Task: estimate the PET-MAD-S 1.6 (machine-learned potential) result for a neutral Pt vacancy in Pt2Pd7 [P-62m] (27-atom cell, Pd-rich).
Answer: defect formation energy 1.26 eV

Q: What does vdW-DF3-opt2 give for a neutral Ge-on-Ru antisite defect in MgRuCoGe [F-43m] (32-atom cell, from the pure elements)?
A: The defect formation energy is 1.29 eV.

Q: What does PET-OMat-S (machine-learned potential) give for a neutral Bi-on-Li antisite defect (site 2 of 2) in Li2AgBiCl6 [R3] (30-atom cell, from the pure elements)?
A: The defect formation energy is 3.50 eV.

Task: estimate the r²SCAN result for a neutral Si interstitial in GeSi7 [C2/m] (48-atom cell, Ge-rich) (remark: doubtful: it includes the strain energy of another functional's geometry).
Answer: defect formation energy 4.21 eV

Task: estimate the r²SCAN result for a neutral Ti vacancy in Ti2Cr2GaS8 [Imm2] (26-atom cell, from the pure elements).
Answer: defect formation energy 5.94 eV

Q: What does HSE06 give for a neutral Pt vacancy (site 1 of 2) in ordered BaPt3Sn0.5Ge0.5 [C2/m] (30-atom cell, from the pure elements) (remark: doubtful: it includes the strain energy of another functional's geometry)?
A: The defect formation energy is 0.88 eV.

Q: What does r²SCAN give for a neutral O vacancy (next to 2 Nb) in barium manganese niobate [P-3m1] (30-atom cell, from the pure elements)?
A: The defect formation energy is 6.44 eV.

Task: estimate the BEEF-vdW result for a neutral Au vacancy in Pd2AuAgSn4 [P-3m1] (32-atom cell, from the pure elements) (remark: doubtful: it includes the strain energy of another functional's geometry).
Answer: defect formation energy 0.59 eV

Q: What does PBEsol give for a neutral Li-on-U antisite defect in Li2UN2 [P-3m1] (30-atom cell, from the pure elements)?
A: The defect formation energy is -0.53 eV.

Q: What does LDA give for the neutral O interstitial in MgIrP [P31m] (27-atom cell, from the pure elements) (remark: doubtful: it includes the strain energy of another functional's geometry)?
A: The defect formation energy is -0.90 eV.

Q: What does r2SCAN+D3(BJ)-ATM+SOC give for a neutral Hf vacancy (site 1 of 5) in Hf12ZrAl3 [P4/mmm] (32-atom cell, from the pure elements) (remark: doubtful: it includes the strain energy of another functional's geometry)?
A: The defect formation energy is 2.66 eV.

Task: estimate the SG4 result for a neutral native Zn interstitial in Rb2CaZn2Se4 [C2/m] (36-atom cell, from the pure elements) (remark: doubtful: it includes the strain energy of another functional's geometry).
Answer: defect formation energy 1.83 eV

Task: estimate the SOGGA result for a neutral Mn vacancy in Mn2Au9Ag [P4/mmm] (24-atom cell, from the pure elements) (remark: not the ground state; doubtful: it includes the strain energy of another functional's geometry).
Answer: defect formation energy 0.74 eV

Task: estimate the HSE06 result for a neutral native Sb interstitial in AuSnSb [P3m1] (27-atom cell, from the pure elements) (remark: doubtful: it includes the strain energy of another functional's geometry).
Answer: defect formation energy 0.43 eV

Q: What does optB88-vdW give for a neutral Ti-on-Ca antisite defect in CaTiIr2Ge [I-4m2] (25-atom cell, from the pure elements) (remark: doubtful: it includes the strain energy of another functional's geometry)?
A: The defect formation energy is 1.17 eV.

Q: What does r2SCAN+D3(BJ) give for a neutral Au-on-Cu antisite defect in RhAuCuZn [F-43m] (32-atom cell, from the pure elements)?
A: The defect formation energy is 0.73 eV.